Calculated properties

compound & space group & method & resistivity times mean free path along worst axis [×10⁻¹⁶ Ω m²] & spin polarisation of current [%] \\
\hline
Sc6CoAg2 & Amm2 & r2SCAN & 34.1 & -18 \\
Fe$_4$Mn$_8$Y & Cm, monoclinic & r2SCAN & 42.0 & 12 \\